Calculated properties

r²SCAN run on Y4ZnN3 (space group P63/mmc) finished: g(E_F) = 0.28 per eV per atom
r2SCAN+rVV10 run on CsTl4Sb2 (space group Cmmm) finished: free-carrier plasma frequency = 2.89 eV, rms band velocity at the Fermi level = 6.16 ×10⁵ m/s, resistivity–mean free path product (ρλ) = 38.6 ×10⁻¹⁶ Ω m², min. plasma freq. = 2.50 eV, maximum plasma frequency = 3.14 eV, ρ × λ (best axis) = 33.5 ×10⁻¹⁶ Ω m²
r²SCAN run on Li3Mg3In2 (space group R3m) finished: first-neighbor distance r(Li–Li) = 2.86 Å, nearest-neighbour Li–Mg distance = 2.89 Å, nearest-neighbour Li–In distance = 2.93 Å, nearest-neighbour Mg–In distance = 2.93 Å
r2SCAN+rVV10 shifted to the HSE06 gap run on C3H10Cu2N14 (space group #2) finished: refractive index n at 48° from [100] (λ = 589 nm) = 1.67, refractive index (589 nm, 19° from c) = 2.09, refractive index n at 42° from [100] (λ = 589 nm) = 2.19
r²SCAN run on BaPt3As (space group #63) finished: mean Ba Bader volume = 22.2 Å3, mean Pt Bader volume = 21.2 Å3, mean As Bader volume = 16.2 Å3
HSE run on Ba2AgMoO6 (space group #12) finished: computed min. direct gap = 1.34 eV
r2SCAN+U run on Sr3Co2NbO9 (space group C2) finished: single-crystal elastic constant C11 = 264 GPa, single-crystal elastic constant C12 = 80.0 GPa, single-crystal elastic constant C13 = 79.9 GPa, single-crystal elastic constant C22 = 257 GPa, single-crystal elastic constant C23 = 81.4 GPa, single-crystal elastic constant C33 = 276 GPa
r²SCAN run on Ru5PtAl6 (space group #71) finished: DOS(E_F) (with SOC) = 0.64 per eV per atom, atomisation energy per atom including spin-orbit effects = 5.60 eV per atom
r²SCAN run on Ti4SnO10 (space group #2) finished: hole eff. mass (12° from bc-plane normal) = 1.7 m₀, effective mass of holes at 20° to the ac-plane normal = 1.8 m₀, hole effective mass at 16° from the c axis = 2.7 m₀
r2SCAN+U run on potassium iron trifluoride (space group #65) finished: electron effective mass along the c axis = 1.5 m₀, electron effective mass along the b axis = 1.8 m₀, conduction-band effective mass along a = 1.9 m₀
r²SCAN run on Zr2CTe (space group #160) finished: mean energy of the filled tellurium 5p states measured from the Fermi level = -4.23 eV
r²SCAN run on Ti2TaRu3 (space group #123) finished: single-crystal elastic constant C11 = 412 GPa, single-crystal elastic constant C12 = 143 GPa, single-crystal elastic constant C13 = 160 GPa, single-crystal elastic constant C33 = 423 GPa, single-crystal elastic constant C44 = 94.9 GPa, single-crystal elastic constant C66 = 98.6 GPa
r²SCAN run on SrBi2O6 (space group P-31m) finished: magnitude of e²qQ/h at the Bi site = 118 MHz, max. NQR freq. (Bi) = 19.6 MHz, principal EFG component V_zz at the O site = -10.5 ×10²¹ V/m², asymmetry parameter of the electric field gradient at O = 0.75, magnitude of e²qQ/h at the O site = 6.51 MHz, max. NQR freq. (O) = 1.80 MHz
HSE run on SrCa3Si2 (space group Pmc21) finished: computed min. direct gap = 0.81 eV, computed SOC-corrected band gap = 0.80 eV
HSE run on FeI3Cl4 (space group #44) finished: magnitude of the largest Fe magnetic moment within atomic spheres = 3.90 μ_B, magnitude of the largest Cl magnetic moment within atomic spheres = 0.16 μ_B
r²SCAN run on Na2CdPtO4 (space group #10) finished: effective mass of electrons = 0.88 m₀